Computed values

DFT-r2SCAN predicts that trigonal Sc2Co3Ga (P-3m1) has a largest atomic magnetic moment of 1.10 Bohr magnetons, a saturation magnetization of 0.00 T, an absolute spin polarisation at the Fermi level of 0.00 % and a ferromagnetic stabilization energy relative to the lowest competing magnetic order of -53 meV per magnetic atom.
DFT-r2SCAN gives triclinic MnGa3Nb11WO36 (P1) (remark: the magnetic order is undecided) a largest atomic magnetic moment of 4.07 Bohr magnetons, a saturation magnetization of 0.09 T and a ferromagnetic stabilization energy relative to the lowest competing magnetic order of 0.0 meV per magnetic atom.
DFT-r2SCAN predicts that triclinic Cu12Co2Te13 (P1) (remark: the magnetic order is undecided) has a largest atomic magnetic moment of 2.08 Bohr magnetons, a saturation magnetization of 0.00 T, an absolute spin polarisation at the Fermi level of 0.00 % and a ferromagnetic stabilization energy relative to the lowest competing magnetic order of -2 meV per magnetic atom.
DFT-PBEsol gives rhombohedral K3LaIrO6 (R-3c) a largest atomic magnetic moment of 0.99 Bohr magnetons, a saturation magnetization of 0.00 T and a ferromagnetic stabilization energy relative to the lowest competing magnetic order of -40 meV per magnetic atom.